Calculated properties

Within SOGGA, FePtSe (P-3m1) is found to have a DOS within ~0.2 eV of EF of 0.679 states/eV per atom, a spin polarisation in the vicinity of the Fermi level of 19.80 % and a largest on-site spin moment of 2.382 μB.
RuCu3Al3 (R3m) was studied in SOGGA, where its DOS within ~0.2 eV of EF equals 0.561 states/eV per atom.
Within rev-vdW-DF2, Hf3Nb3Pt2 (Pmm2) (under uniaxial strain of -4.5% in the [010] direction, other dimensions fixed) is found to have a DOS within ~0.2 eV of EF of 0.631 states/eV per atom.
Within optPBE-vdW, Fe5Mn2Pt3 (P2/m) is found to have a DOS within ~0.2 eV of EF of 0.865 states/eV per atom, a spin polarisation in the vicinity of the Fermi level of -28.22 % and a largest on-site spin moment of 3.175 μB.